Simulation summary

According to SevenNet-l3i5 (machine-learned potential), BiTlSe2 in R-3m (+1% biaxial strain parallel to (0001)) has an average volume per atom of 31.1 A^3/atom.
At the r²SCAN level, MnLi2N2 in P-3m1 (under uniaxial strain of +1.5% in the [1-100] direction) shows a lowest zone-centre optic mode frequency (negative when imaginary) of 312.1 cm⁻¹.
At the GGA-PBE level, CrAgSe2 in R3m shows a lowest zone-centre optic mode frequency (negative when imaginary) of 40.92 cm⁻¹.
According to MS2, a two-dimensional crystal of GaKSSe has a density of states within about 0.2 eV of the Fermi energy of 1.349 states/eV per atom.
At the HSE06@PBE level, a two-dimensional crystal of Bi2Te3 shows a CBM depth below vacuum of 4.13 eV.
According to r²SCAN, MnPdNa3O4 in Cmcm has a total magnetic moment per atom of 0.00 μB/atom.
At the PET-MAD-S 1.6 (machine-learned potential) level, In2GaNSb2 in P3m1 shows a formation enthalpy of 0.10 eV atom⁻¹.
According to GGA-PBE, Li6CdZn in R-3m has a density of states within about 0.2 eV of the Fermi energy of 0.449 states/eV per atom.